Computed values

* reaction MoH* + H* → Mo* + H2* on Si-terminated hexagonal MoSi2(10-11): harmonic transition-state theory on r2SCAN+rVV10//rev-vdW-DF2 (remark: the same calculation in rev-vdW-DF2 missed its lab check on barriers; probably too high; only an estimate, as no saddle converged) log10 of the forward rate constant in site⁻¹ s⁻¹ at 200 °C and unit coverages 5.9, log10 of the forward rate constant in site⁻¹ s⁻¹ at 300 °C and unit coverages 7.9, log10 of the forward rate constant in site⁻¹ s⁻¹ at 400 °C and unit coverages 9.2, log10 of the backward rate constant in site⁻¹ s⁻¹ at 300 °C and unit coverages 13.1
* BHF2(ads) → BF2(ads) + H(ads) on the Mo(110) surface: RPBE//rev-vdW-DF2 (remark: not checked against measurements) energy of reaction with all species adsorbed separately -0.09 eV